LDA run on CrZn4Ir4 (Cm) finished: magnetization M = 0.17 μB per atom